compound; space group; method; result
YZr3Al8; P3m1; r2SCAN; "yttrium 4d occupation number per atom 2.3; yttrium 4d band centre (filled states only, Fermi level at zero) -2.01 eV; zirconium 4d occupation number per atom 3.2; zirconium 4d band centre (filled states only, Fermi level at zero) -1.65 eV; aluminum 3p occupation number per atom 2.3; aluminum 3p band centre (filled states only, Fermi level at zero) -3.52 eV"
Ir4MoNb3; No. 47; r2SCAN; "niobium 4d occupation number per atom 4.2; niobium 4d band centre (filled states only, Fermi level at zero) -2.86 eV; molybdenum 4d occupation number per atom 5.2; molybdenum 4d band centre (filled states only, Fermi level at zero) -2.70 eV; iridium 5d occupation number per atom 7.9; iridium 5d band centre (filled states only, Fermi level at zero) -3.29 eV"
CoNa4O3; No. 9; r²SCAN+U; "cobalt 3d occupation number per atom 7.2; barycentre of the filled part of the Co 3d band referenced to the valence band edge Ev -2.96 eV; oxygen 2p occupation number per atom 5.3; barycentre of the filled part of the O 2p band referenced to the valence band edge Ev -2.03 eV"
Pu2AgTl3O9; No. 164; r²SCAN+U; "plutonium 6d occupation number per atom 1.7; barycentre of the filled part of the Pu 6d band referenced to the valence band edge Ev -4.20 eV; plutonium 5f occupation number per atom 4.7; barycentre of the filled part of the Pu 5f band referenced to the valence band edge Ev -2.38 eV; oxygen 2p occupation number per atom 4.5; barycentre of the filled part of the O 2p band referenced to the valence band edge Ev -2.58 eV"